Task: estimate the evGW0@r2SCAN result for triclinic YCuMo<sub>2</sub>O<sub>8</sub> (P-1).
Answer: index of refraction n for 193 nm light 1.954 and k at 193 nm 1.412

Task: estimate the GGA-PBEsol result for the (010) facet of monoclinic CaPtSi (P2<sub>1</sub>/c) (8.6 Å thin film).
Answer: work function φ 3.56 eV